A substitutional N impurity at the O site next to a substitutional Li impurity at the Zn site in zinc(II) oxide (charge -1, spin 1/2, about C3v symmetry, nucleus: Zn with 1 N at 1.93 Å and 3 O at 1.98 to 2.02 Å, 1.93 Å from the atom with the most spin, mean of 3 alike) was studied in DFT-HSE06, where its ⁶⁷Zn quadrupolar coupling constant CQ equals -18.9 MHz, its EFG asymmetry parameter η equals 0.85, its site spin magnetisation (Voronoi-cell integration) equals 0.012 electrons, its net s-electron spin within the atom's projector augmented-wave sphere equals -0.006 electrons, its p-orbital spin population in the atom's PAW sphere equals -0.003 electrons and its d-orbital spin population in the atom's PAW sphere equals 0.019 electrons.